Simulation summary

Crystal & Space group & Case & Theory & Remark & Result \\
\hline
MoPt2-type VPt₂ & Immm, No. 71 & (010) plane strained biaxially by -2.25% & MEAM (force field) & - & energy difference ΔE with respect to the unstrained lattice 17.41 meV atom⁻¹; avg. in-plane stress (+ = tension) -8.491 GPa \\
ZnTiO₃ & Cmc2₁, No. 36 & -1.5% [010] uniaxial strain & rigid-ion Morse (force field) & doubtful: it relaxed to a cell whose proportions differ from the given one's by over 8% & energy difference ΔE with respect to the unstrained lattice 1.748 meV atom⁻¹; σ (uniaxial, tension positive) -3.620 GPa \\